Simulation summary

- CeGa (Cmcm), under biaxial strain of -1% in the (001) plane: rMS-RPBEl total magnetic moment per atom 0.5 μB per atom
- Tl<sub>3</sub>ErV<sub>2</sub>O<sub>8</sub> (P-3m1): PBEsol0 total magnetic moment per atom 0.2 μB per atom
- ScTiFe<sub>2</sub> (P4/mmm): optB86b-vdW total magnetic moment per atom 0.0 μB per atom
- GdBi<sub>2</sub>O<sub>4</sub>Cl (P4/mmm), under biaxial strain of -3% in the (001) plane: PBE0 total magnetic moment per atom 0.9 μB per atom
- Cs2NiCl5 (P4/mmm): r²SCAN+rVV10 total magnetic moment per atom 0.0 μB per atom
- Rh<sub>5</sub>Co (P-3m1), under biaxial strain of -0.5% in the (0001) plane: HSE06 total magnetic moment per atom 0.6 μB per atom
- ReCo3 (P63/mmc), on the lattice of ReIr3: PBEsol total magnetic moment per atom 0.5 μB per atom
- gamma-manganese(II) sulfide, at 1 GPa: mBEEF (remark: not the ground state) total magnetic moment per atom 2.5 μB per atom
- MnCo<sub>2</sub>Ni<sub>5</sub> (Cmmm): PBEsol total magnetic moment per atom 1.1 μB per atom
- TiIn<sub>2</sub>AlO<sub>6</sub> (R3): LDA total magnetic moment per atom 0.1 μB per atom
- Fe2Ni (P-3m1), -2% biaxial strain in the (11-20) plane: PBEsol total magnetic moment per atom 1.8 μB per atom
- CoWF<sub>6</sub> (R-3): PBEsol total magnetic moment per atom 0.1 μB per atom